| Crystal | Space group | Case | Functional | Remark | Surface energy relative to the bulk and H2 molecules [J/m²] |
|---|---|---|---|---|---|
| Sn3Ge2Si | I-4m2, #119 | (100)-oriented surface, hydrogen-terminated film, 8.6 Å thick | hybrid DFT (HSE06) | doubtful: it includes the strain energy of another functional's geometry | 0.347 |
| SnSi2Ge3 | Cmc2_1, #36 | (110)-oriented surface, hydrogen-terminated film, 7.9 Å thick | DFT (PBEsol) | - | 0.239 |
| SnGe2 (tin germanide) | I-4m2, #119 | (100)-oriented surface, hydrogen-terminated film, 6.3 Å thick | DFT (r2SCAN) | - | 0.375 |
| SiGe | Cm, #8 | (010)-oriented surface, hydrogen-terminated film, 3.9 Å thick | MACE-MPA-0 (machine-learned potential) | - | 0.125 |
| Ge2Si5 | C2/m | (100) surface, 15.7 Å film, hydrogen-capped | DFT-LDA | doubtful: it includes the strain energy of another functional's geometry | 0.312 |
| SnSiGe2 | Imm2, #44 | (110)-oriented surface, hydrogen-terminated film, 11.8 Å thick | hybrid DFT (HSE06) | doubtful: it includes the strain energy of another functional's geometry | 0.264 |
| Ge | P4_2/mnm, #136 | (110)-oriented surface, hydrogen-terminated film, 9.2 Å thick | DFT (r2SCAN) | - | 0.313 |
| SnGe3 (tin germanide) | C2, #5 | (100)-oriented surface, hydrogen-terminated film, 4.2 Å thick | DFT (PBEsol) | - | 0.347 |
| Ge3Si2C | I-4m2 | (100) surface, 5.5 Å film, hydrogen-capped | MACE-MPA-0 (machine-learned potential) | - | -0.201 |
| Si3Ge2Sn | I-4m2, #119 | (100)-oriented surface, hydrogen-terminated film, 4.0 Å thick | MACE-MPA-0 (machine-learned potential) | - | 0.101 |
| SiSn | Fmmm | (001) surface, 11.0 Å film, hydrogen-capped | SevenNet-0 (machine-learned potential) | - | 0.893 |
| Si | C2/m | (110) surface, 10.8 Å film, hydrogen-capped | rVV10 | doubtful: it includes the strain energy of another functional's geometry | 0.141 |
| Si2GeSn | Fmm2, #42 | (010)-oriented surface, hydrogen-terminated film, 14.5 Å thick | DFT (PBEsol) | - | 0.291 |
| SnGe (tin germanide) | P6_3/mmc, #194 | (10-10)-oriented surface, hydrogen-terminated film, 11.2 Å thick | MACE-MPA-0 (machine-learned potential) | - | 0.325 |
| Ge5Si | C2/m | (100) surface, 11.9 Å film, hydrogen-capped | DFT-LDA | doubtful: it includes the strain energy of another functional's geometry | 0.281 |
| Ge4Si | I4_1/amd, #141 | (001)-oriented surface, hydrogen-terminated film, 14.0 Å thick | DFT (PBEsol) | - | 0.570 |